Computed values

| Compound | Case | Functional | Remark | log10 of the net rate per site in s⁻¹ at 150 °C, for this reaction in the absence of competing ones | log10 of the net rate per site in s⁻¹ at 250 °C, for this reaction in the absence of competing ones | log10 of the net rate per site in s⁻¹ at 350 °C, for this reaction in the absence of competing ones |
|---|---|---|---|---|---|---|
| amorphous SiO2 with 4.1 OH per nm² | reaction O-[C6H15Si]* + Ru(EtCp)2 → O-Ru(EtCp)* + [C6H15Si]EtCp (Ru(EtCp)2 = bis(ethylcyclopentadienyl)ruthenium) at a full inhibitor layer of butyl(dimethylamino)dimethylsilane (bound by SiMe2(nBu)(NMe2) + H* → SiC6H15* + C2H7N; 2.1 per nm²), 1.45 nm² cell, gas at 10 Pa | transition-state theory on r2SCAN+rVV10 | not checked against measurements; from a constrained structure, not a true saddle; one patch of a glass that a learned potential made; the final products' energy is unknown; the slab has a lower form; with estimated vibrations | -47.5 | -39.1 | -33.3 |